monoclinic hafnium(IV) oxide (P2_1/c), Ti on the Hf site (Ti_Hf), net spin 1 μB at charge -1 and 2 μB at charge -2 | HSE06 (remark: the host also self-traps holes; such values missed their lab check) | emission width at 0 K (hole capture at charge -2) 0.56 eV
β-trisilicon tetranitride (P6_3/m), defect pair of a H interstitial defect and C on the Si site (H_i–C_Si), net spin 1 μB at charge 0 and 0 μB at charge -1, in a metastable form at charge -1 | DD-r2SCAN (remark: one charge is never the lowest (negative U); it has rearranged away from the named sites; such values missed their lab check) | emission width at 0 K (electron capture at charge 0) 0.57 eV | emission width at 0 K (hole capture at charge -1) 0.92 eV
3C-carborundum (F-43m), Ni on the Si site (Ni_Si), net spin 0 μB at charge +2 and 1 μB at charge +1 | HSE06 (remark: such values missed their lab check) | emission width at 0 K (electron capture at charge +2) 0.33 eV
diamond cubic Si (Fd-3m), interstitial Tc, net spin 0 μB at charge +1 and 1 μB at charge 0 | r²SCAN (remark: such values missed their lab check) | emission width at 0 K (electron capture at charge +1) 0.05 eV | emission width at 0 K (hole capture at charge 0) 0.05 eV
alpha-gallium mononitride, defect pair of a N vacancy and Li on the Ga site (V_N–Li_Ga), net spin 0 μB at charge +1 and 1 μB at charge 0 | DD-r2SCAN (remark: one charge is never the lowest (negative U); such values missed their lab check) | emission width at 0 K (electron capture at charge +1) 0.42 eV | emission width at 0 K (hole capture at charge 0) 0.39 eV